DFT results

Task: estimate the optB86b-vdW on r2SCAN geometries result for Mo in solid solution in PtAl$_{2}$ (Fm$\bar{3}$m) (Δμ$_{i}$ ≤ 0 and vacancy E$_{f}$ ≥ 0 as the only bounds on the rich limits, no limits from other compounds) (remark: the same calculation in r2SCAN missed its lab check).
Answer: Q (V_Al mechanism, equilibrium, Pt-rich, from the most stable site) 2.38 eV and equilibrium activation energy Q for diffusion via Al vacancies in the Al-rich limit, measured from its lowest-energy site 4.45 eV

Q: What does r²SCAN give for Bi in solid solution in NbAl$_{3}$ (I4/mmm) (Δμ$_{i}$ ≤ 0 and vacancy E$_{f}$ ≥ 0 as the only bounds on the rich limits, no limits from other compounds) (remark: this method missed its lab check)?
A: The Q (V_Al mechanism, equilibrium, Nb-rich, from the most stable site) is 2.10 eV and the equilibrium activation energy Q for diffusion via Al vacancies in the Al-rich limit, measured from its lowest-energy site is 2.74 eV.

Q: What does optB86b-vdW on r2SCAN geometries give for W in solid solution in OsAl (Pm$\bar{3}$m) (Δμ$_{i}$ ≤ 0 and vacancy E$_{f}$ ≥ 0 as the only bounds on the rich limits, no limits from other compounds) (remark: the same calculation in r2SCAN missed its lab check)?
A: The Q (V_Al mechanism, equilibrium, Os-rich, from the most stable site) is 7.41 eV and the equilibrium activation energy Q for diffusion via Al vacancies in the Al-rich limit, measured from its lowest-energy site is 8.15 eV.

Task: estimate the PBEsol on r2SCAN geometries result for Fe in solid solution in RhAl (Pm$\bar{3}$m) (Δμ$_{i}$ ≤ 0 and vacancy E$_{f}$ ≥ 0 as the only bounds on the rich limits, no limits from other compounds) (remark: the same calculation in r2SCAN missed its lab check).
Answer: Q (V_Al mechanism, equilibrium, Rh-rich, from the most stable site) 2.75 eV and equilibrium activation energy Q for diffusion via Al vacancies in the Al-rich limit, measured from its lowest-energy site 7.20 eV